OsAl in Pm-3m, No. 221, interstitial nitrogen (N_i), lowest-energy site, N coordinated by 2 Al and 4 Os, N from NH3 with H2 as by-product; PBEsol on rescaled r²SCAN geometries (remark: not checked against measurements); E_sol (no ZPE): 2.15 eV; zero-point-corrected dissolution energy (zero-point term from r²SCAN): 1.75 eV
amorphous SiO2 with one added Co atom, charge state -1, EF at midgap, averaged over the lowest-energy site of each cell; PBEsol on r²SCAN geometries (remark: not checked against measurements; a learned potential made the glass); solution energy relative to bulk Co: 5.53 eV; E_sol (ref. free Co atom): -0.29 eV
an extra Zn atom in densified amorphous SiO2, charge +2, Fermi level at mid-gap, mean over cells' lowest sites; r²SCAN (remark: not checked against measurements; the glass is a bond-switching model); solution energy relative to bulk Zn: 2.46 eV; E_sol (ref. free Zn atom): 0.99 eV
NbN in P-6m2, No. 187, tungsten replacing niobium (W_Nb); r²SCAN (remark: not checked against measurements); dissolution energy of W with elemental bulk W and Nb as reference states: 1.50 eV
CuAl2 in I4/mcm, No. 140, iron replacing copper (Fe_Cu); optB86b-vdW on r²SCAN geometries (remark: not checked against measurements); dissolution energy of Fe with elemental bulk Fe and Cu as reference states: -0.25 eV
Ni in Fm-3m, C trapped at a vacancy, ferromagnetic, C next to 6 Ni, including the vacancy's formation, C taken from CH4 with release of H2; r²SCAN on rescaled RPBE geometries (remark: not checked against measurements; this functional tends to overestimate metals' moments); E_sol (no ZPE): 3.78 eV; heat of solution with the ZPE correction calculated in RPBE: 3.23 eV
P2O5-SiO2 glass with an atomic ratio Si:P of 8:1 (model composition Si32P4O74), one H2 molecule, at the minimum-energy site of one simulation cell, centre 2.97 Å from the closest atom of the guest-free glass, closest contact H···O = 2.61 Å; PBE0-D3(BJ) on r²SCAN+rVV10 geometries (remark: not checked against measurements; the glass is a bond-switching model); dissolution energy (referenced to the free gas, negative if favorable): -0.14 eV
WN in Pm-3m, interstitial Ni; r²SCAN (remark: not checked against measurements); solution energy of Ni relative to bulk Ni: 1.12 eV
ZrN in Fm-3m, No. 225, C bound to the Zr vacancy, 1 N adjacent to C, host N shifted off the ideal sites, including the cost of creating the vacancy, reference states: diamond for C, pure Zr for the removed atom; r²SCAN+rVV10 on rescaled r²SCAN geometries (remark: not checked against measurements); E_sol (no ZPE): 5.82 eV
sp²-bonded a-BN with one extra Sn atom, charge state +2, EF at midgap, averaged over the lowest-energy site of each cell; DD-PBE0 on r²SCAN geometries (remark: not checked against measurements; the glass is a bond-switching model; the glass settled further in some cells; this method may prefer other sites); E_sol (ref. free Sn atom): -2.47 eV
an extra Ca atom in amorphous SiOₓ with x = 1.5, charge 0, mean over cells' lowest sites; DD-PBE0 on r²SCAN geometries (remark: not checked against measurements; the glass is a bond-switching model; the glass settled further in some cells); E_sol (ref. free Ca atom): -1.55 eV
non-crystalline Si3N4, one Ar atom, at the minimum-energy site of one simulation cell, centre 2.55 Å from the closest atom of the guest-free glass, closest contact Ar···N = 2.68 Å; r²SCAN+rVV10 (remark: not checked against measurements; a learned potential made the glass); dissolution energy (referenced to the free gas, negative if favorable): 1.12 eV; change in zero-point energy on dissolution: 0.04 eV